DFT results

Within DFT-r2SCAN, a neutral As-on-Sb antisite (next to 4 Al) in InAl3AsSb3 (Pm) (32-atom cell) is found to have an average outward displacement of the defect's nearest neighbors of -0.139 Å and a largest displacement of a host atom of 0.149 Å.